First-principles data

Q: What does LAK on r²SCAN geometries give for an O atom (bonded to 1 In and 3 Zn; 3.09 Å from the defect) at interstitial H (charge -1; as a hydroxyl; nearest metals Zn at 2.3 Å, In at 2.5 Å, Ga at 2.8 Å, In at 3.0 Å and Zn at 3.2 Å) in amorphous In-Ga-Zn oxide (In:Ga:Zn = 5:1:6) (remark: such values missed their lab check; a learned potential made the glass; it may ionize in a larger cell; metals trap two of the electrons, and in HSE06 such forms are almost never as stable as charge +1; includes a lasting rearrangement of the glass)?
A: The ¹⁷O QCC (C_Q) is 2.34 MHz.

Task: estimate the r2SCAN result for oxygen vacancy with incorporated sulfur near the interface between amorphous HfO₂ and the amorphous In₂O₃ beneath it (0.0 angstroms inside the HfO₂ (amorphous) from interface 1) (remark: one site in one model; one charge is only metastable; the glass itself may hold the carrier; the defect moves or rebonds away from this site; includes a wider rearrangement of the stack; an unsure charge correction; its depth differs with its charge; the same calculation in HSE06 missed its lab check).
Answer: defect level (+6/+5) above E_V of a-In₂O₃ 1.71 eV and defect level (+5/+4) above E_V of a-In₂O₃ -0.07 eV